HSE run on rhombohedral indium gallium aluminum nitride InGa3AlN5 (No. 160), under biaxial strain of +1.6% in the (0001) plane finished: wavenumber of the lowest-lying optical phonon at the Brillouin zone centre (negative if imaginary) = 72.56 cm^-1
r²SCAN run on monoclinic hafnium zirconium selenide Hf3ZrSe8 (No. 12) finished: wavenumber of the lowest-lying optical phonon at the Brillouin zone centre (negative if imaginary) = 48.84 cm^-1, average κ_L at room temperature = 2.518 W/mK, average lattice thermal conductivity of the isotopically pure crystal at room temperature = 2.541 W/mK